{"compound": "clean GaN(11-20) surface", "system": "neutral Ca atom on Ga's site, 1.14 nm² cell", "method": "HSE06-D3(BJ)//r²SCAN+rVV10", "remark": "r2SCAN+rVV10 missed its lab check; includes a rearrangement of the surface", "E_seg from atomic layer 5 to the outermost atomic layer (negative if favourable) [eV]": -2.69}
{"compound": "H-covered diamond(110)", "system": "neutral As atom on C's site, 1.07 nm² cell", "method": "RPBE//r²SCAN+rVV10", "remark": "r2SCAN+rVV10 missed its lab check; a carrier lies partly on the slab's underside; includes a rearrangement of the surface; its electronic state is in doubt", "E_seg from atomic layer 5 to the outermost atomic layer (negative if favourable) [eV]": -4.20}
{"compound": "clean AlN(11-20)", "system": "neutral B atom on Al's site, 1.07 nm² cell", "method": "rev-vdW-DF2//r²SCAN+rVV10", "remark": "r2SCAN+rVV10 missed its lab check", "E_seg from atomic layer 5 to the outermost atomic layer (negative if favourable) [eV]": -2.17, "ΔE(5→2) for segregation between atomic layers (negative if favourable) [eV]": -0.31, "segregation energy E_seg in the third atomic layer relative to the fifth (negative if favourable) [eV]": -0.02, "segregation energy from layer 5 to layer 4, negative if favorable [eV]": -0.08}